Computed values

Crystal	Symmetry	Functional	Remark	Result
rhombohedral Ti5Os2	#166	r2SCAN	-	plasma frequency 3.39 eV; r.m.s. Fermi speed 3.15 ×10⁵ m/s; figure of merit ρ0λ 14.7 ×10⁻¹⁶ Ω m²; plasma frequency along the direction where it is lowest 2.86 eV; largest principal plasma frequency 3.62 eV; resistivity–mean free path product along the best axis 12.7 ×10⁻¹⁶ Ω m²
orthorhombic KNb2PS10	#29	r2SCAN+rVV10	-	electron effective mass m* 5.00 m_0
hexagonal Hf4GeC2Bi	#187	r2SCAN	-	interband imaginary permittivity ε″ at 3 eV 11; interband imaginary permittivity ε″ at 5 eV 11
orthorhombic Li3TiF8	#63	r2SCAN	-	calculated minimum direct band gap 2.11 eV
half-Heusler TbNiSb	F-43m	r2SCAN	-	ratio of bulk modulus to shear modulus 1.61; longitudinal sound velocity vL 4.52 km s⁻¹; speed of sound (transverse waves) 2.63 km s⁻¹; Debye sound velocity vD 2.92 km s⁻¹; Debye temperature θD 314 K; κ_min 0.71 W m⁻¹ K⁻¹
monoclinic MnPdAs	#6	r2SCAN	-	calculated bandgap energy 0.00 eV
monoclinic Ba2Ag5Ga4	#12	r2SCAN	-	Ba 5d projected DOS at the Fermi level (states/eV per Ba atom) 0.70; Ag 4d projected DOS at the Fermi level (states/eV per Ag atom) 0.053; Ga 4s projected DOS at the Fermi level (states/eV per Ga atom) 0.059; Ga 4p projected DOS at the Fermi level (states/eV per Ga atom) 0.48
monoclinic AgHgBrF2	#11	r2SCAN+rVV10	-	F 2p electron count per atom (filled states) 5.7; occupied F 2p band centre relative to the VBM -3.72 eV
Ti4V2Al3C3	C2/c	r2SCAN	-	absorptive part ε2 of the interband dielectric function averaged from 800 to 2500 nm 27
La5Bi4Sb	I4/m	HSE06	-	calculated band gap with SOC 0.00 eV
Ca4La2Sb3O2	I4/mmm	r2SCAN+rVV10	metallic, and in good metals electrons carry most of the heat	ratio of bulk modulus to shear modulus 1.60; longitudinal sound velocity vL 4.73 km s⁻¹; speed of sound (transverse waves) 2.76 km s⁻¹; Debye sound velocity vD 3.07 km s⁻¹; Debye temperature θD 309 K; κ_min 0.65 W m⁻¹ K⁻¹
Mg5MnAu6	Immm	r2SCAN	-	shear elastic modulus 35.4 GPa; modulus of elasticity in tension 94.5 GPa; Poisson ratio 0.34; density ρ 10.8 g/cm³; K 95.7 GPa; universal anisotropy index A^U 2.3
SrCaNi4Sn2	P-6m2	r2SCAN	-	mean Sr Bader volume 20.9 Å3; mean Ca Bader volume 15.0 Å3; mean Ni Bader volume 18.7 Å3; mean Sn Bader volume 27.1 Å3
trigonal TiVGaC	#164	r2SCAN	-	ρ × λ (worst axis) 28.0 ×10⁻¹⁶ Ω m²
tetragonal LaScO2S	#99	r2SCAN	-	mean La Bader volume 19.4 Å3; mean Sc Bader volume 9.6 Å3; mean O Bader volume 15.0 Å3; mean S Bader volume 32.7 Å3
orthorhombic samarium tritelluride	#63	r2SCAN+rVV10	-	mean Sm Bader volume 19.2 Å3; mean Te Bader volume 34.5 Å3
CsTl2InF6	R-3m	r2SCAN+SOC	-	energy separation of the spin-split valence bands 0.00 meV; valence-band spin-splitting strength αv 0.00 eV Å; spin splitting of the conduction band 0.00 meV; linear spin-splitting coefficient of the conduction band 0.00 eV Å
orthorhombic Sc2Zn2Al	#71	r2SCAN	-	mean Bader charge on scandium atoms 1.47 e; mean Bader charge on zinc atoms -1.65 e; mean Bader charge on aluminum atoms 0.37 e
TaOBr2Cl	C2/m	r2SCAN+rVV10	-	Ta-site Vzz -67.7 ×10²¹ V/m²; (Vxx − Vyy)/Vzz at the Ta site 0.19; magnitude of CQ(Ta) 5192 MHz; highest Ta NQR frequency 1109 MHz; O-site Vzz -0.50 ×10²¹ V/m²; (Vxx − Vyy)/Vzz at the O site 0.35
tetragonal Mg4Pt5In	#123	r2SCAN	-	volume-normalised absorption cross-section of a small spherical particle in water over 400–700 nm 19 μm²/μm³; volume-normalised absorption cross-section of a small spherical particle in water over 700–1350 nm 4.9 μm²/μm³
orthorhombic Ba5Fe4S11	#31	r2SCAN+rVV10	-	effective mass of holes in the b direction 1.1 m_0; hole effective mass along the a axis 2.4 m_0; effective hole mass along the crystallographic c axis 6.1 m_0
AgV6O15	P-1	r2SCAN+U	-	shortest V–O distance 1.58 angstrom; shortest Ag–O distance 2.40 angstrom
orthorhombic Sc3Ag9Zn2	#71	r2SCAN	-	Re(ε) at 633 nm -8.6; dielectric loss factor ε″ at 633 nm wavelength 11
Ba2YPd4Sn3	P-4m2	r2SCAN	-	V/N 25.2 Å3/atom